First-principles data

DFT-r2SCAN gives Au5Zn3In (P6_3/mcm) an optical absorption per unit volume of a small spherical particle in water between 400 and 700 nm of 15 μm²/μm³ and an optical absorption per unit volume of a small spherical particle in water between 700 and 1350 nm of 1.8 μm²/μm³.